Computed values

Crystal & Space group & Case & Theory & Remark & Result \\
\hline
tetragonal Be$_2$BaN$_2$ & I4/mcm & neutral vacant nitrogen site, 30-atom cell & HSE & - & theoretical widest gap near the Fermi level 1.210 eV; theoretical gap between filled and empty levels 0.000 eV \\
HfTaNb & P3m1 & Zr substituting for Nb, 1 in 9 & HSEsol & - & density of states within about 0.4 eV of the Fermi level 0.920 states/eV per atom \\
tetragonal Ni$_4$CaAsP$_2$ & P4/mmm & sulfur-for-phosphorus substitution, 1 in 8 & GGA-PBEsol & - & substitution energy 0.33 eV \\
tetragonal Ag$_3$Pt & I4/mmm & (100)-oriented surface, 4.0 Å film & WC & doubtful: it includes the strain energy of another functional's geometry & surface energy 1.44 J/m2 \\
Ca3ZnMnO6 & R-3c & Mg substituting for Zn, 1 in 4 & r²SCAN & not the ground state & net spin moment of the cell 12 μB; largest spin moment on one atom 2.609 μB \\
monoclinic FeTlNa$_2$O$_4$ & P2/m & neutral vacant oxygen site (6-fold site), 32-atom cell & r²SCAN+rVV10 & - & theoretical widest gap near the Fermi level 1.343 eV; theoretical gap between filled and empty levels 1.343 eV \\
Ni$_8$Nb & - & (100) surface slab, about 11 Å thick ({110} on the underlying cubic axes), with Co for the outermost Ni & HSEsol & doubtful & work function 4.19 eV \\
orthorhombic BiSn$_2$Ag & Cmcm & (001)-oriented surface, 17.1 Å film & DFT-LDA & doubtful: it includes the strain energy of another functional's geometry & surface energy 0.64 J/m2 \\
B1 SrS & - & (110)-oriented surface, 6.3 Å film & r²SCAN & - & ionization energy 3.89 eV \\
trigonal RhIr$_2$ & P$\bar{3}$m1 & (0001)-oriented surface, 13.2 Å film & r²SCAN+SOC & - & work function 5.53 eV \\
cubic AuBa$_2$Sb & Fm$\bar{3}$m & (110)-oriented surface, 8.6 Å film & r²SCAN+D3(BJ) & - & theoretical smallest direct gap 0.633 eV \\
Hf2Ti2Se7Te & Pm & sheet, 2 layers & DFT-LDA & - & density of states within about 0.2 eV of the Fermi level 0.270 states/eV per atom \\
body-centered cubic V & - & platinum substitutional, 3.12% Pt & WC & - & density of states within about 0.4 eV of the Fermi level 1.488 states/eV per atom \\
triclinic ZnZr$_8$N$_4$ & P$\bar{1}$ & neutral vacant zirconium site (site 2 of 2), 26-atom cell & mTASK & - & density of states within about 0.4 eV of the Fermi level 0.494 states/eV per atom \\
monoclinic ordered MgSn$_{0.5}$Ge$_{0.5}$N$_2$ & Pc & neutral vacant germanium site, 32-atom cell & GGA-PBEsol & - & mean outward shift of the defect site's first shell of neighbours 0.236 Å; largest shift of a host atom 0.273 Å \\
BaGa3Si & I4mm & neutral Si-on-Ga antisite (4-fold site), 45-atom cell & WC & - & density of states within about 0.4 eV of the Fermi level 0.304 states/eV per atom \\
monoclinic AlCoCl$_6$ & C2 & freestanding sheet, 1 layer & r²SCAN+rVV10 & - & mean distance to the nearest neighbour 2.258 Å; height between the outermost atoms 2.593 Å; lattice constant a 5.827 Å \\
BiSF & P3m1 & sheet, 3 layers & HSE06+D3 & - & cleavage energy 0.33 J/m2 \\
SnSb2Te4 & R-3m & I substituting for Te (3-fold site), 1 in 16 & r²SCAN+rVV10 & - & theoretical widest gap near the Fermi level 0.470 eV; theoretical gap between filled and empty levels 0.000 eV \\
monoclinic Pd$_3$PtSe$_8$ & C2/m & neutral vacant palladium site (site 1 of 2), 36-atom cell & rVV10 & - & density of states within about 0.4 eV of the Fermi level 0.416 states/eV per atom \\
trigonal Pb$_3$Se$_2$Te & P$\bar{3}$m1 & (11$\bar{2}$0)-oriented surface, 8.8 Å film & HSE & - & theoretical smallest direct gap 1.691 eV \\
Mg3VO4 & P2/c & neutral O vacancy (next to 4 Mg and 2 V), 32-atom cell, from the pure elements & r²SCAN & - & defect formation energy 6.44 eV \\
tetragonal GaNiV & I4mm & - & HSE & - & density of states within about 0.4 eV of the Fermi level 0.486 states/eV per atom \\
Hf5Fe4Zn & P4/mmm & (110) surface, 6.6 Å film & GGA-PBEsol & - & mean distance to the nearest neighbour 2.617 Å; distance between the film's outermost nuclei 4.466 Å; shortest distance between two atoms 2.512 Å \\
HfZr2S6 & P-3m1 & (11-20) surface, 4.7 Å film & MACE-MPA-0 (machine-learned potential) & - & surface energy 0.07 J/m2 \\
Ni2CuSn4 & R-3m & (10-11) surface, 3.6 Å film & HISS & - & density of states within about 0.2 eV of the Fermi level 0.449 states/eV per atom \\
tetragonal NbTa$_2$O$_6$ & P4$_2$/mnm & (100)-oriented surface, 9.9 Å film & GGA-PBEsol & - & surface energy 1.28 J/m2 \\
rhombohedral In$_2$Te$_3$ & R$\bar{3}$c & (10$\bar{1}$1)-oriented surface, 6.1 Å film & PET-MAD-S 1.6 (machine-learned potential) & - & surface energy 0.09 J/m2 \\
rhombohedral Al$_7$Nb$_6$ & R$\bar{3}$m & cobalt-for-aluminum substitution (6-fold site), 1 in 28 & HSE & - & substitution energy -0.44 eV \\
ilmenite-type TiZnO$_3$ & - & rhenium-for-titanium substitution, 1 in 8 & r²SCAN & doubtful: differences from other cells or methods may come from unequal k-meshes, smearings or other settings & largest spin moment on one atom 1.608 μB \\
K2OsO2Cl4 & I4/mmm & Te substituting for Cl, 1 in 16 & revPBE0 & - & theoretical widest gap near the Fermi level 2.495 eV; theoretical gap between filled and empty levels 2.495 eV; net spin moment of the cell 1 μB; largest spin moment on one atom 0.583 μB \\
monoclinic AlCu$_2$S$_3$ & Cm & - & r²SCAN+SOC & - & density of states within about 0.4 eV of the Fermi level 0.532 states/eV per atom \\